{"formula": "monoclinic HfO2", "sg": "P21/c", "case": "Ti on Hf's site next to a vacancy of Hf", "xc": "DFT (r2SCAN)", "remark": "the host may rearrange around Ti_Hf–v_Hf(0); Ti_Hf–v_Hf can rearrange into a lower defect; the host may rearrange around v_Hf(0)", "complex binding energy ((Ti(Hf)-Vac(Hf))^{0} from Ti(Hf)^{0} + Vac(Hf)^{0}, positive if bound) [eV]": 0.42}